We ran HSE06 on hexagonal hafnium chromium boride Hf2CrB6(10-10) surface (#191) (9.2 Å film) and found that its net magnetic moment μ is 0.19 Bohr magnetons per atom.
When orthorhombic manganese rhodium phosphide MnRhP(001) surface (#62) (14.0 Å film) is calculated with HSE06, the net magnetic moment μ is 1.20 Bohr magnetons per atom.